## Zr2Sb in C2/m
r2SCAN results
absorption of a small sphere in water (400 to 700 nm): 15 μm²/μm³
absorption of a small sphere in water (700 to 1350 nm): 6.1 μm²/μm³

## Ag8Zn2Sn in C2/m
r2SCAN results
absorption of a small sphere in water (400 to 700 nm): 15 μm²/μm³
absorption of a small sphere in water (700 to 1350 nm): 3.9 μm²/μm³

## Ca3Cu4Zn2 in C2/m
r2SCAN results
absorption of a small sphere in water (400 to 700 nm): 34 μm²/μm³
absorption of a small sphere in water (700 to 1350 nm): 4.3 μm²/μm³

## LaYIn4 in F-43m
r2SCAN results
absorption of a small sphere in water (400 to 700 nm): 12 μm²/μm³
absorption of a small sphere in water (700 to 1350 nm): 3.6 μm²/μm³